Simulation summary

Compound; Symmetry; System; Functional; Magnetization M [μB per atom]
Ta5Co; C2/m; (100) surface, 4.8 Å film; PBEsol+SOC; 0.25
Li6LaCeBi4; C2/m, No. 12; -; r²SCAN; 0.08
PdNiF6; R-3; (11-20) surface, 9.8 Å film; GGA-PBEsol; 0.25
HfFeNiSi2; I-4m2; (100) surface, 5.5 Å film; r²SCAN; 0.50
CoGe; Pnma; (100) surface, 10.7 Å film; GGA-PBEsol; 0.28
Ir3Co2 (10-11); R-3m, No. 166; 9.2 Å film; GGA-PBEsol; 0.67
HfTi2VO8 (001); Immm, No. 71; 9.9 Å film; HSE; 0.08
LiInMn4Rh6; I4/mmm, No. 139; -; optB88-vdW; 1.28